When an unsupported (111) film with a thickness of 0.31 nm, made of cubic cobalt disilicide in Fm-3m (atomic layers: 3, termination: Si on Co (both faces), unrelaxed first interlayer spacing: 0.77 Å, temperature: 300 K, current direction: [10-1]) is calculated with r²SCAN (remark: not checked against measurements), the width-normalized ballistic conductance is 4.43 G₀/nm, the Sharvin conductance per unit area is 1.12 ×10¹⁵ S/m², the ballistic conductance per unit area relative to bulk is 1.40 and the relative conductivity σ/σ<sub>bulk</sub> (constant-τ approximation, same τ for both) is 1.51. We ran DD-RSH-CAM on an I-on-Ge substitution in tetragonal GeSi<sub>3</sub> in P-4m2 (alloy with an ordered atomic arrangement) (remark: this method missed its lab check) and found that its ε(0/+1) − E<sub>v</sub> is 0.80 eV and its donor ionization energy (0/+1) is 0.09 eV. When a C atom (bonded to N and 2 C) of intact adsorbed aniline on bare (010) surface of NiSi (space group Pnma, b < a and b < c) (coverage 0.89 × 10¹⁴ cm⁻²) is calculated with r2SCAN+rVV10 (remark: the thin slab distorts; the surface is metastable, as it has a lower form), the carbon–nitrogen bond length is 1.33 angstrom, the C-C bond length (min) is 1.44 angstrom, the d<sub>max</sub>(C–C) is 1.46 angstrom and the height z (z = 0 at the top heavy atom of the adsorbate-free surface) is 2.1 angstrom. We ran r2SCAN+rVV10 on rescaled rev-vdW-DF2 geometries on Si_Ru in Ru(10-11) (site depth 4.4 Å) (remark: the same calculation in rev-vdW-DF2 missed its lab check on pure metals) and found that its reaction energy ΔE for host + Si(s) → Si-substituted host + Ru(s) is -0.43 eV.